{"compound": "orthorhombic CaCuSn", "space_group": "Pnma, no. 62", "system": "Pb(Sn) center, 1 in 8", "method": "DFT-r2SCAN", "lattice parameter a [Å]": 7.413, "b lattice parameter [Å]": 4.568, "unit cell dimension c [Å]": 7.853, "doped-site bond distance d_avg, averaged over the 4 nearest neighbours [Å]": 2.774, "change in average atomic volume [%]": 0.619}
{"compound": "TiTaRu2", "space_group": "Cmmm", "method": "DFT-r2SCAN", "lattice parameter a [Å]": 6.250, "b lattice parameter [Å]": 18.63, "unit cell dimension c [Å]": 3.102}
{"compound": "hexagonal ZrPd₂Sb", "space_group": "P6₃/mmc, no. 194", "system": "Ga(Sb) center, 1 in 8", "method": "DFT-r2SCAN", "lattice parameter a [Å]": 4.432, "unit cell dimension c [Å]": 8.696, "doped-site bond distance d_avg, averaged over the 6 nearest neighbours [Å]": 2.568, "change in average atomic volume [%]": -1.057}
{"compound": "HgTlCl", "space_group": "P4/nmm", "method": "DFT-r2SCAN", "lattice parameter a [Å]": 4.459, "unit cell dimension c [Å]": 9.111, "mass per unit volume [g cm⁻³]": 8.076, "average distance from each atom to its closest neighbor [Å]": 3.036, "smallest interatomic separation [Å]": 2.978}
{"compound": "α-germanium nitride", "experiment": "a = 8.196, c = 5.93 Å (α)", "method": "DFT-r2SCAN", "lattice parameter a [Å]": 8.214, "unit cell dimension c [Å]": 5.940}
{"compound": "trigonal FeCo₄", "space_group": "P-3m1, no. 164", "system": "Ru(Fe) center, 16.7% Ru", "method": "DFT-r2SCAN", "lattice parameter a [Å]": 2.487, "unit cell dimension c [Å]": 20.62, "doped-site bond distance d_avg, averaged over the 12 nearest neighbours [Å]": 2.551, "change in average atomic volume [%]": 0.683}
{"compound": "In3Ga5As8", "space_group": "Fmm2", "method": "DFT-r2SCAN", "lattice parameter a [Å]": 8.243, "b lattice parameter [Å]": 8.246, "unit cell dimension c [Å]": 23.36}
{"compound": "rhombohedral Te₂Se", "space_group": "R3m, no. 160", "method": "r2SCAN+D3(BJ)", "lattice parameter a [Å]": 4.065, "unit cell dimension c [Å]": 19.41, "mass per unit volume [g cm⁻³]": 5.993, "average distance from each atom to its closest neighbor [Å]": 2.895, "average spacing between neighboring layers [Å]": 6.470}